Relaxed structures from a DFT study of the Sb vacancy at the Al core of the 30° Shockley partial in AlSb (F-43m)

They can include metastable forms and reference structures, such as a clean host or a free molecule. Learned potentials proposed many of the starting structures, and made any amorphous part.

The defect in the dipole's cell (Al288Sb287, charge +1), relaxed in r2SCAN:
575
Lattice="23.3494 -21.4254 1.0394 22.1577 21.4254 -0.9375 0 0 17.4789" pbc="T T T"
Sb 13.613 10.245 -0.394
Al 28.826 7.554 -0.257
Sb 28.792 10.226 -0.251
Al 16.156 11.128 -0.261
Al 31.294 11.145 -0.339
Sb 18.731 6.685 -0.21
Sb 26.311 6.672 -0.185
Al 21.26 7.565 -0.177
Sb 21.23 10.239 -0.192
Al 23.755 11.125 -0.19
Sb 16.184 13.812 -0.236
Sb 23.755 13.8 -0.15
Al 18.725 14.701 -0.16
Al 26.273 14.689 -0.186
Al 18.803 4.013 -0.138
Sb 18.789 17.378 -0.071
Sb 26.297 17.364 -0.101
Al 16.577 0.457 0.049
Al 21.327 18.286 -0.044
Sb 14.121 -0.487 0.137
Al 14.144 -3.169 0.299
Al 29.254 -3.158 0.319
Al 31.304 0.583 0.263
Sb 31.909 -7.584 0.445
Al 11.686 -6.865 0.495
Sb 11.713 -4.235 0.506
Sb 34.528 -4.001 0.544
Sb 9.136 -7.626 0.637
Al 34.461 -6.715 0.57
Al 6.642 -3.15 0.768
Al 37.093 -3.061 0.922
Sb 6.693 -0.457 0.928
Al 4.242 0.484 1.038
Sb 44.864 -0.456 1.148
Al 42.355 0.45 1.199
Sb 4.604 3.14 1.317
Sb 37.199 -0.403 1.355
Al 7.173 4.005 1.395
Sb 7.234 6.685 1.498
Al 37.583 4.085 1.597
Sb 37.618 6.745 1.643
Al 9.787 7.534 1.708
Sb 12.442 3.072 1.829
Sb 35.071 3.271 1.789
Al 32.589 7.62 1.789
Sb 32.568 10.28 1.819
Al 12.349 11.135 1.78
Sb 14.913 6.68 1.873
Sb 30.096 6.677 1.919
Sb 17.431 10.245 1.938
Al 27.531 11.115 1.942
Sb 10.436 -0.668 1.997
Al 14.971 4.002 1.956
Al 30.151 4.002 1.992
Sb 22.527 6.673 2.016
Al 17.45 7.567 1.962
Al 25.046 7.56 2.002
Sb 25.012 10.232 1.991
Al 19.965 11.13 1.992
Sb 19.978 13.808 2.029
Sb 27.521 13.787 1.981
Al 22.506 14.7 2.045
Sb 32.807 -0.494 2.113
Sb 20.078 3.116 2.07
Sb 27.646 3.109 2.065
Al 22.598 4.001 2.081
Sb 22.557 17.376 2.136
Al 25.081 18.282 2.111
Sb 25.262 -0.468 2.239
Al 20.245 0.448 2.243
Al 27.75 0.443 2.244
Al 22.91 -17.394 2.349
Sb 17.738 -0.449 2.293
Al 12.824 0.446 2.256
Sb 20.386 -18.298 2.38
Sb 22.984 -14.719 2.436
Sb 22.924 -4.02 2.382
Al 17.881 -3.122 2.405
Al 25.442 -3.136 2.398
Al 17.971 -13.803 2.497
Al 25.512 -13.831 2.451
Sb 25.54 -11.153 2.485
Sb 17.975 -11.134 2.528
Al 28.072 -10.275 2.539
Al 20.492 -10.25 2.482
Sb 20.469 -7.577 2.467
Sb 28.064 -7.596 2.513
Al 15.423 -6.706 2.547
Al 22.987 -6.693 2.455
Sb 15.38 -4.031 2.498
Sb 30.548 -4.041 2.525
Al 30.598 -6.723 2.607
Al 10.4 -3.282 2.618
Al 33.064 -3.132 2.588
Al 35.094 0.746 2.612
Sb 33.165 -11.193 2.702
Al 12.936 -10.287 2.666
Sb 12.922 -7.624 2.705
Sb 35.735 -7.596 2.784
Al 7.872 -6.752 2.835
Sb 7.885 -4.088 2.902
Al 38.28 -6.714 2.987
Al 8.156 0.455 3
Sb 38.343 -4.034 3.086
Al 40.902 -3.143 3.171
Sb 3.066 -0.46 3.228
Al 0.57 0.458 3.284
Sb 41.152 -0.473 3.389
Al 38.662 0.407 3.492
Sb 8.498 3.08 3.564
Sb 38.801 3.106 3.734
Al 36.369 7.616 3.849
Al 11.077 3.905 3.946
Sb 11.074 6.609 3.923
Al 33.873 4.191 3.987
Sb 33.829 6.827 3.982
Al 13.611 7.539 4.038
Sb 13.618 10.232 3.989
Al 31.309 11.145 4.023
Al 28.832 7.567 4.114
Sb 28.799 10.239 4.113
Al 16.155 11.129 4.115
Sb 16.179 13.814 4.149
Sb 16.26 3.114 4.183
Sb 31.433 3.106 4.151
Al 18.796 4.001 4.24
Al 26.381 4.005 4.25
Sb 18.726 6.676 4.163
Sb 26.318 6.676 4.183
Al 21.257 7.561 4.197
Sb 21.23 10.237 4.179
Al 23.756 11.127 4.182
Sb 23.764 13.805 4.219
Al 18.719 14.698 4.22
Al 26.286 14.698 4.183
Al 31.517 0.414 4.317
Sb 23.873 3.111 4.276
Sb 18.777 17.373 4.321
Sb 26.337 17.378 4.266
Al 21.311 18.282 4.337
Sb 21.525 -0.455 4.427
Sb 29.021 -0.465 4.427
Al 24.018 0.443 4.419
Sb 24.156 -18.291 4.53
Al 26.694 -17.39 4.549
Al 16.421 0.45 4.451
Al 19.145 -17.396 4.586
Sb 26.775 -14.714 4.64
Al 21.729 -13.823 4.63
Sb 24.255 -7.584 4.649
Sb 19.151 -4.019 4.588
Sb 26.721 -4.03 4.604
Al 21.659 -3.125 4.56
Sb 13.889 -0.468 4.565
Sb 19.211 -14.717 4.666
Al 29.315 -13.833 4.713
Sb 21.747 -11.146 4.665
Sb 29.355 -11.15 4.736
Al 16.721 -10.252 4.725
Al 24.271 -10.26 4.667
Sb 16.698 -7.583 4.717
Al 19.209 -6.691 4.654
Al 26.782 -6.705 4.684
Al 14.104 -3.138 4.674
Al 29.239 -3.127 4.666
Sb 14.215 -11.155 4.819
Sb 31.916 -7.572 4.81
Sb 34.491 -3.922 4.807
Al 31.897 -10.269 4.861
Al 11.628 -6.692 4.872
Al 34.449 -6.632 4.91
Sb 11.594 -3.995 4.889
Sb 9.131 -7.613 5.003
Al 6.705 -3.154 5.133
Sb 6.961 -0.471 5.24
Al 35.119 0.727 5.227
Al 37.078 -3.093 5.261
Al 4.428 0.454 5.373
Sb 44.821 -0.462 5.554
Al 42.33 0.454 5.628
Sb 37.431 -0.466 5.698
Sb 4.631 3.126 5.678
Al 7.19 3.998 5.745
Al 37.609 4.091 5.939
Sb 7.244 6.681 5.856
Sb 37.629 6.75 6.013
Sb 35.118 3.244 6.112
Al 9.792 7.539 6.07
Al 12.342 11.165 6.14
Sb 12.401 3.047 6.222
Al 32.577 7.646 6.189
Sb 32.566 10.301 6.202
Al 14.948 3.977 6.337
Al 30.146 4.015 6.319
Sb 14.901 6.661 6.253
Sb 30.09 6.688 6.29
Al 17.44 7.557 6.334
Sb 17.428 10.237 6.309
Al 27.531 11.111 6.312
Sb 32.964 -0.398 6.442
Sb 20.089 3.116 6.442
Sb 27.646 3.112 6.434
Sb 22.532 6.672 6.387
Al 25.053 7.556 6.374
Sb 25.014 10.228 6.361
Al 19.963 11.125 6.363
Sb 19.981 13.802 6.4
Sb 27.516 13.781 6.355
Al 22.509 14.699 6.413
Al 22.609 4 6.457
Sb 22.564 17.375 6.501
Al 25.088 18.287 6.469
Sb 17.774 -0.452 6.606
Sb 25.27 -0.463 6.62
Al 20.276 0.449 6.6
Al 27.76 0.444 6.598
Al 22.906 -17.389 6.727
Sb 20.382 -18.293 6.76
Sb 22.984 -14.713 6.809
Al 25.511 -13.818 6.824
Sb 20.469 -7.573 6.844
Al 22.987 -6.69 6.828
Sb 15.386 -4.034 6.841
Sb 22.923 -4.017 6.76
Al 17.887 -3.124 6.764
Al 25.439 -3.131 6.769
Al 12.669 0.428 6.807
Al 17.98 -13.798 6.866
Sb 17.979 -11.129 6.903
Sb 25.545 -11.14 6.855
Al 28.078 -10.258 6.909
Al 20.495 -10.246 6.856
Sb 28.08 -7.577 6.88
Al 15.431 -6.707 6.904
Sb 30.59 -3.994 6.862
Al 33.118 -3.044 6.904
Al 12.938 -10.285 7.002
Sb 12.928 -7.624 7
Al 30.612 -6.679 6.963
Sb 33.166 -11.188 7.068
Sb 35.715 -7.562 7.129
Al 7.868 -6.763 7.212
Al 10.375 -3.277 7.191
Sb 7.864 -4.103 7.307
Al 38.261 -6.698 7.365
Sb 38.307 -4.017 7.468
Sb 3.109 -0.453 7.532
Al 40.868 -3.132 7.55
Al 0.607 0.459 7.622
Al 7.998 0.485 7.554
Sb 10.369 -0.66 7.807
Sb 41.066 -0.456 7.806
Al 38.573 0.485 7.936
Sb 8.46 3.113 7.955
Sb 38.788 3.157 8.117
Al 36.367 7.628 8.215
Al 11.054 3.924 8.328
Al 33.866 4.088 8.314
Sb 11.064 6.624 8.296
Sb 33.852 6.753 8.332
Al 13.603 7.556 8.407
Sb 13.609 10.254 8.353
Al 31.295 11.15 8.398
Sb 16.281 3.113 8.55
Sb 31.397 3.145 8.5
Sb 18.733 6.685 8.532
Al 28.828 7.561 8.488
Sb 21.232 10.239 8.549
Sb 28.793 10.232 8.486
Al 16.153 11.133 8.483
Sb 16.179 13.817 8.512
Al 31.579 0.482 8.558
Al 18.805 4.013 8.605
Al 26.396 3.994 8.626
Sb 26.318 6.667 8.559
Al 21.262 7.565 8.565
Al 23.757 11.125 8.551
Sb 23.756 13.799 8.59
Al 18.72 14.702 8.586
Al 26.275 14.688 8.554
Sb 26.299 17.364 8.639
Sb 23.884 3.106 8.654
Sb 18.781 17.379 8.68
Al 21.322 18.286 8.703
Sb 21.532 -0.445 8.82
Sb 29.09 -0.444 8.755
Al 24.056 0.438 8.82
Al 16.576 0.457 8.794
Sb 24.166 -18.29 8.896
Al 26.705 -17.391 8.908
Al 21.659 -3.117 8.936
Sb 14.121 -0.487 8.878
Al 19.147 -17.388 8.966
Sb 19.214 -14.71 9.039
Sb 26.779 -14.714 9.002
Al 21.732 -13.818 9.003
Sb 21.755 -11.141 9.036
Al 24.278 -10.253 9.037
Sb 24.267 -7.576 9.017
Al 19.203 -6.682 9.028
Al 26.792 -6.69 9.046
Sb 19.144 -4.007 8.963
Sb 26.742 -4.015 8.966
Al 14.145 -3.167 9.039
Al 29.263 -3.109 9
Al 29.322 -13.84 9.076
Sb 29.357 -11.153 9.102
Al 16.713 -10.246 9.096
Sb 16.687 -7.574 9.091
Sb 14.196 -11.128 9.189
Al 31.895 -10.263 9.225
Sb 31.911 -7.566 9.171
Al 11.688 -6.863 9.234
Sb 11.714 -4.234 9.245
Sb 34.47 -3.916 9.162
Al 34.44 -6.618 9.271
Sb 9.137 -7.623 9.374
Al 6.643 -3.15 9.507
Al 37.027 -3.056 9.641
Sb 6.692 -0.457 9.669
Al 4.243 0.485 9.782
Sb 44.865 -0.458 9.913
Al 42.357 0.448 9.989
Sb 37.207 -0.397 10.06
Sb 4.605 3.142 10.059
Al 7.174 4.009 10.135
Sb 7.236 6.69 10.238
Al 37.581 4.093 10.334
Sb 37.626 6.754 10.381
Al 9.787 7.545 10.447
Sb 35.067 3.307 10.515
Al 32.59 7.639 10.526
Al 12.339 11.175 10.515
Sb 12.441 3.073 10.567
Sb 14.912 6.682 10.612
Sb 32.571 10.295 10.558
Sb 10.435 -0.668 10.733
Al 14.97 4.004 10.695
Al 30.171 4.019 10.711
Sb 30.103 6.692 10.661
Al 17.449 7.569 10.702
Al 25.051 7.56 10.741
Sb 17.431 10.247 10.678
Sb 25.016 10.232 10.731
Al 19.965 11.131 10.731
Al 27.534 11.115 10.682
Sb 27.523 13.786 10.721
Sb 32.722 -0.438 10.773
Sb 20.083 3.116 10.811
Sb 27.678 3.106 10.812
Al 22.604 4.002 10.822
Sb 22.53 6.674 10.756
Sb 19.978 13.808 10.77
Al 22.507 14.699 10.785
Sb 22.558 17.375 10.877
Al 25.082 18.281 10.851
Sb 17.742 -0.447 11.036
Sb 25.406 -0.439 11.004
Al 12.821 0.447 10.994
Al 20.25 0.449 10.989
Al 27.954 0.444 11.018
Sb 20.388 -18.297 11.132
Al 22.911 -17.392 11.096
Sb 22.952 -4.002 11.126
Al 17.884 -3.119 11.147
Al 25.475 -3.111 11.138
Sb 22.986 -14.715 11.179
Al 17.978 -13.795 11.237
Al 25.514 -13.825 11.193
Sb 25.544 -11.147 11.225
Al 20.5 -10.24 11.222
Sb 20.482 -7.566 11.208
Sb 28.071 -7.584 11.246
Al 23.002 -6.677 11.195
Sb 15.383 -4.026 11.239
Sb 30.558 -4.015 11.223
Al 33.054 -3.041 11.226
Al 35.04 0.742 11.197
Sb 17.984 -11.125 11.268
Al 28.075 -10.264 11.275
Al 15.426 -6.701 11.287
Al 30.599 -6.692 11.325
Sb 33.164 -11.18 11.438
Al 12.941 -10.279 11.406
Sb 12.925 -7.617 11.445
Al 10.4 -3.282 11.356
Sb 35.712 -7.543 11.494
Al 7.875 -6.753 11.575
Sb 7.886 -4.09 11.641
Al 38.264 -6.691 11.726
Al 8.158 0.456 11.738
Sb 38.309 -4.01 11.813
Al 40.875 -3.134 11.912
Sb 3.07 -0.461 11.973
Al 0.575 0.457 12.037
Sb 41.067 -0.462 12.155
Al 38.545 0.404 12.273
Sb 8.5 3.082 12.303
Sb 38.781 3.102 12.477
Al 36.382 7.632 12.587
Al 11.077 3.908 12.685
Al 33.874 4.233 12.724
Sb 11.074 6.613 12.66
Sb 33.845 6.861 12.716
Sb 13.613 10.246 12.716
Al 13.609 7.548 12.773
Al 31.311 11.145 12.766
Sb 16.259 3.114 12.92
Sb 31.461 3.127 12.86
Sb 18.726 6.677 12.901
Sb 26.324 6.677 12.922
Al 21.257 7.562 12.933
Al 28.837 7.571 12.852
Sb 21.232 10.238 12.917
Sb 28.801 10.242 12.857
Al 16.153 11.137 12.851
Al 23.758 11.127 12.92
Sb 16.173 13.822 12.88
Al 26.289 14.697 12.923
Sb 23.883 3.111 13.013
Al 18.794 4.003 12.975
Al 26.392 4.006 12.975
Sb 23.767 13.804 12.957
Al 18.716 14.701 12.957
Sb 26.34 17.377 13.005
Al 24.059 0.442 13.135
Sb 18.769 17.377 13.051
Al 21.307 18.282 13.073
Sb 21.554 -0.45 13.16
Sb 29.354 -0.373 13.236
Al 16.414 0.451 13.186
Al 32.028 0.486 13.206
Sb 24.159 -18.29 13.274
Al 19.13 -17.4 13.33
Al 26.697 -17.387 13.291
Sb 19.16 -4.013 13.328
Sb 26.778 -3.99 13.343
Al 21.67 -3.119 13.296
Sb 13.883 -0.468 13.303
Sb 19.207 -14.719 13.407
Sb 26.777 -14.71 13.38
Al 21.727 -13.819 13.371
Sb 21.754 -11.139 13.405
Al 24.279 -10.246 13.405
Sb 24.276 -7.564 13.388
Al 19.216 -6.684 13.393
Al 26.807 -6.673 13.416
Al 14.102 -3.137 13.413
Al 29.297 -3.046 13.359
Al 29.317 -13.828 13.452
Sb 29.357 -11.142 13.473
Al 16.729 -10.243 13.464
Sb 16.705 -7.576 13.457
Sb 31.911 -7.556 13.539
Sb 34.484 -3.853 13.503
Sb 14.224 -11.142 13.559
Al 31.898 -10.26 13.598
Al 11.628 -6.691 13.612
Al 34.439 -6.609 13.645
Sb 11.593 -3.994 13.629
Sb 9.132 -7.613 13.745
Al 34.707 0.703 13.804
Al 6.708 -3.155 13.872
Al 37.075 -3.058 14.006
Sb 6.969 -0.472 13.979
Al 4.438 0.453 14.112
Sb 44.798 -0.461 14.293
Sb 37.122 -0.412 14.43
Al 42.298 0.451 14.366
Sb 4.635 3.126 14.417
Al 7.193 3.999 14.484
Sb 7.246 6.682 14.594
Al 37.565 4.057 14.675
Sb 35.074 3.173 14.83
Sb 37.61 6.725 14.752
Al 9.794 7.54 14.808
Al 32.585 7.64 14.929
Sb 32.567 10.296 14.946
Al 12.344 11.162 14.874
Sb 12.4 3.047 14.959
Al 30.144 4.008 15.002
Sb 14.9 6.662 14.985
Sb 30.096 6.683 15.031
Sb 17.427 10.238 15.043
Al 14.947 3.978 15.073
Sb 22.531 6.674 15.123
Al 17.44 7.558 15.07
Al 25.051 7.558 15.106
Sb 25.014 10.23 15.1
Al 19.963 11.124 15.099
Al 27.532 11.111 15.053
Sb 19.982 13.802 15.133
Sb 27.517 13.781 15.096
Al 22.51 14.698 15.149
Sb 20.087 3.117 15.176
Sb 27.647 3.114 15.17
Al 22.606 4.003 15.185
Sb 22.566 17.374 15.234
Al 25.09 18.286 15.205
Sb 17.769 -0.453 15.335
Sb 25.308 -0.457 15.34
Al 20.269 0.449 15.317
Al 27.811 0.446 15.254
Sb 20.374 -18.296 15.5
Al 22.9 -17.389 15.466
Sb 22.982 -14.712 15.548
Sb 22.936 -4.014 15.496
Al 17.884 -3.124 15.499
Al 25.454 -3.125 15.496
Al 12.668 0.428 15.546
Al 17.963 -13.812 15.605
Al 25.51 -13.815 15.562
Sb 17.975 -11.138 15.642
Sb 25.547 -11.136 15.594
Al 20.492 -10.25 15.595
Al 28.083 -10.257 15.648
Sb 20.472 -7.575 15.582
Sb 28.081 -7.569 15.621
Al 15.43 -6.707 15.642
Al 22.992 -6.688 15.565
Sb 15.384 -4.034 15.579
Sb 30.565 -3.976 15.615
Al 12.938 -10.285 15.742
Sb 12.927 -7.625 15.74
Al 30.623 -6.699 15.71
Sb 33.167 -11.186 15.804
Al 33.183 -3.569 15.755
Sb 35.715 -7.559 15.858
Al 10.375 -3.277 15.932
Al 7.869 -6.764 15.954
Sb 7.864 -4.104 16.048
Al 38.264 -6.693 16.1
Sb 38.312 -4.008 16.196
Al 40.872 -3.124 16.283
Sb 3.112 -0.454 16.264
Al 0.611 0.458 16.347
Al 8.001 0.484 16.294
Sb 10.37 -0.661 16.55
Sb 40.981 -0.444 16.523
Al 38.453 0.477 16.625
Sb 8.462 3.112 16.694
Sb 38.764 3.143 16.852
Al 33.899 4.054 17.048
Sb 11.065 6.622 17.033
Al 36.36 7.616 16.953
Al 11.056 3.922 17.067
Sb 33.848 6.725 17.076
Al 13.606 7.549 17.142
Sb 31.4 3.154 17.217
Sb 16.279 3.113 17.286
Sb 23.872 3.109 17.385
Al 26.382 4.002 17.352
Sb 21.505 -0.45 17.536
Sb 28.957 -0.503 17.512
Al 24.017 0.44 17.508
Sb 24.167 -18.292 17.63
Al 26.705 -17.392 17.644
Al 19.128 -17.396 17.7
Sb 26.778 -14.716 17.739
Al 21.723 -13.825 17.741
Sb 19.138 -4.013 17.698
Sb 26.727 -4.031 17.708
Al 21.651 -3.121 17.665
Sb 19.203 -14.719 17.776
Al 29.321 -13.846 17.814
Sb 29.354 -11.159 17.843
Sb 21.75 -11.148 17.774
Al 16.707 -10.254 17.833
Al 24.273 -10.26 17.777
Sb 16.683 -7.581 17.829
Sb 24.259 -7.584 17.757
Al 19.198 -6.688 17.763
Al 26.785 -6.706 17.793
Sb 14.19 -11.139 17.928
Al 31.894 -10.284 17.968
